Q: What does HSE06 on r²SCAN geometries give for an O atom (of a hydroxyl; neighbours Ga at 1.87 Å (which has 4 O), Zn at 2.00 Å (4 O); H at 0.966 Å; 0.97 Å from the defect) at interstitial H (charge +1; as a hydroxyl; nearest metals Ga at 2.4 Å, Zn at 2.6 Å, Ga at 3.2 Å, Zn at 3.4 Å and Zn at 3.6 Å) in a-GaZnO (Ga:Zn = 1:1) (remark: such values missed their lab check; a learned potential made the glass; includes a lasting rearrangement of the glass; the sign means little, as η is near 1)?
A: The quadrupole coupling C_Q of ¹⁷O is 7.19 MHz and the field-gradient asymmetry η is 0.88.